DFT results

With r2SCAN, we obtain for Y₃SiO (space group Pnma, no. 62) a net spin moment of 0.2 Bohr magnetons per atom.
With r2SCAN, we obtain for Eu₃Pd₄P₄ (space group Pmmm, no. 47) a net spin moment of 1.9 Bohr magnetons per atom.